| compound | system | method | remark | segregation energy at the most stable site, relative to the most stable site in bulk Mo (negative = bound) [eV] |
|---|---|---|---|---|
| P impurity at the bcc Mo Σ9 (221)[1$\bar{1}$0] symmetric tilt GB | with 1.12 solute atoms per square nanometre | DFT (PBEsol) | the same calculation in r2SCAN missed its lab check | -2.01 |